Formula & Symmetry & Case & Method & Result \\
\hline
Sr3Fe2O4Cl2 & I4/mmm & - & DFT-r2SCAN & density of states within about 0.4 eV of the Fermi level 0.232 states/eV per atom; spin polarisation near the Fermi level -69.06 %; shear modulus (Hill average) 44.24 GPa; Young's modulus (Hill average) 110.6 GPa; elastic constant C11 155.0 GPa; elastic constant C12 97.21 GPa \\
Zr3Ni4Sb2As2 & No. 121 & - & MACE-MPA-0 (machine-learned potential) & lowest optical phonon at the zone centre (negative if imaginary) 105.3 cm⁻¹ \\
YScIn2N4 & No. 160 & +2% biaxial strain parallel to (0001) & DFT-PBEsol & calculated smallest direct gap 1.151 eV \\
ordered InP0.5As0.5 & No. 115 & - & DFT-PBEsol & lowest optical phonon at the zone centre (negative if imaginary) 59.07 cm⁻¹ \\